Calculated properties

Formula	Space group	System	Theory	Remark	Result
Sc5Ge3	P63/mcm	+2.4% uniaxial strain along [1-100]	HISS	-	calculated band gap 0.00 eV
Sc3Ga3WO12 (scandium gallium tungsten oxide)	R3	-	hybrid DFT (HSE06)	-	density 5.786 g/cm³; mean distance to the nearest neighbour 1.925 Å; lattice constant a 9.181 Å; lattice constant c 8.491 Å; mean distance from the Ga site to its 6 nearest neighbours 2.080 Å
tetragonal SiU3	-	-	rMS-RPBEl	-	density of states within about 0.2 eV of the Fermi level 2.140 states/eV per atom
Al10MoNb2Pt2W	Fmm2	under 10 GPa pressure	DFT (r2SCAN)	-	density of states within about 0.4 eV of the Fermi level 0.395 states/eV per atom
W-Ru compound W2Ru5	R-3m	-	rev-vdW-DF2	-	density of states within about 0.2 eV of the Fermi level 1.132 states/eV per atom
Br3H4MnN	P63	-	hybrid DFT (HSE06)	not the ground state	calculated band gap 4.02 eV
K2RuCl6 (potassium ruthenium chloride)	P-3m1	-	SevenNet-l3i5 (machine-learned potential)	doubtful: it relaxed to a cell whose proportions differ from the given one's by over 8%	volume 29.8 Å³/atom
C2H6Cd	P21/c	in the C2H6Zn lattice	r²SCAN+D3(BJ)	-	mean distance to the nearest neighbour 1.205 Å; mean distance from the Cd site to its 2 nearest neighbours 2.124 Å